Computed values

Crystal & Symmetry & Method & Density ρ [g/cm3] & Formation energy ΔE$_{cp}$ relative to the most competing phases [meV/atom] & Cohesion energy [eV per atom] & D(E$_F$) [per eV per atom] & experiment \\
\hline
molybdenum sesquisulfide & P2$_1$/m, No. 11 & r²SCAN+rVV10 & 5.81 & 51 & 5.09 & 0.34 & density 5.91 g/cm³ (monoclinic) \\